First-principles data

crystal & symmetry & method & Hg-projected mean phonon frequency [cm^-1] & Cd-projected mean phonon frequency [cm^-1] & S-projected mean phonon frequency [cm^-1] \\
\hline
monoclinic Cd$_{2}$HgS$_{3}$ & Cc & r²SCAN+rVV10 & 56 & 99 & 248 \\